Simulation summary

Q: What does HSE06 give for diffusion of interstitial Ca in anatase TiO2 (path: the lowest for long-range travel, charge +2) (remark: a rival form or path lies close; not checked against measurements)?
A: The lowest principal value of the saddle's elastic dipole less the ground state's orientation average (positive if it expands the crystal) is -10.5 eV, the middle principal value of the saddle's elastic dipole less the ground state's orientation average (positive if it expands the crystal) is 4.9 eV and the highest principal value of the saddle's elastic dipole less the ground state's orientation average (positive if it expands the crystal) is 19.0 eV.

Task: estimate the PBEsol result for diffusion of the B_C-V_C complex in rock salt TaC (path: the lowest for long-range travel) (remark: a rival form or path lies close; not checked against measurements).
Answer: lowest principal value of the saddle's elastic dipole less the ground state's orientation average (positive if it expands the crystal) -2.4 eV, middle principal value of the saddle's elastic dipole less the ground state's orientation average (positive if it expands the crystal) 3.6 eV and highest principal value of the saddle's elastic dipole less the ground state's orientation average (positive if it expands the crystal) 23.5 eV

Task: estimate the HSE06 result for Pd migration by the interstitial mechanism in θ-Al2O3 (space group C2/m) (path: the lowest for long-range travel along one line, charge +2) (remark: a rival form or path lies close; not checked against measurements).
Answer: lowest principal value of the saddle's elastic dipole less the ground state's orientation average (positive if it expands the crystal) -10.7 eV, middle principal value of the saddle's elastic dipole less the ground state's orientation average (positive if it expands the crystal) 8.3 eV and highest principal value of the saddle's elastic dipole less the ground state's orientation average (positive if it expands the crystal) 14.5 eV

Task: estimate the HSE06 result for diffusion of interstitial Pt in rutile SnO2 (path: the lowest for long-range travel along one line, charge +2) (remark: not checked against measurements).
Answer: lowest principal value of the saddle's elastic dipole less the ground state's orientation average (positive if it expands the crystal) -2.7 eV, middle principal value of the saddle's elastic dipole less the ground state's orientation average (positive if it expands the crystal) 0.4 eV and highest principal value of the saddle's elastic dipole less the ground state's orientation average (positive if it expands the crystal) 0.4 eV

Task: estimate the r²SCAN result for Ni migration by the interstitial mechanism in zinc-blende GaP (space group F-43m) (path: the lowest for long-range travel, charge 0) (remark: not checked against measurements).
Answer: lowest principal value of the saddle's elastic dipole less the ground state's orientation average (positive if it expands the crystal) -2.7 eV, middle principal value of the saddle's elastic dipole less the ground state's orientation average (positive if it expands the crystal) -2.2 eV and highest principal value of the saddle's elastic dipole less the ground state's orientation average (positive if it expands the crystal) 2.9 eV

Task: estimate the r²SCAN result for diffusion of interstitial Ni in sinoite (Si2N2O) (path: the lowest for long-range travel along one line, charge +1) (remark: a rival form or path lies close; the supercell may bias an open shell's anisotropy; not checked against measurements).
Answer: lowest principal value of the saddle's elastic dipole less the ground state's orientation average (positive if it expands the crystal) 1.3 eV, middle principal value of the saddle's elastic dipole less the ground state's orientation average (positive if it expands the crystal) 2.6 eV and highest principal value of the saddle's elastic dipole less the ground state's orientation average (positive if it expands the crystal) 6.3 eV

Q: What does HSE06 give for diffusion of interstitial Fe in zircon-type HfSiO4 (path: the lowest for long-range travel along one line, charge 0) (remark: the supercell may bias an open shell's anisotropy; not checked against measurements)?
A: The lowest principal value of the saddle's elastic dipole less the ground state's orientation average (positive if it expands the crystal) is 0.5 eV, the middle principal value of the saddle's elastic dipole less the ground state's orientation average (positive if it expands the crystal) is 1.5 eV and the highest principal value of the saddle's elastic dipole less the ground state's orientation average (positive if it expands the crystal) is 3.9 eV.

Task: estimate the r²SCAN result for diffusion of the C_O-V_O complex in zircon (ZrSiO4) (path: the lowest for long-range travel, charge -2) (remark: not checked against measurements).
Answer: lowest principal value of the saddle's elastic dipole less the ground state's orientation average (positive if it expands the crystal) -25.5 eV, middle principal value of the saddle's elastic dipole less the ground state's orientation average (positive if it expands the crystal) -15.2 eV and highest principal value of the saddle's elastic dipole less the ground state's orientation average (positive if it expands the crystal) 2.7 eV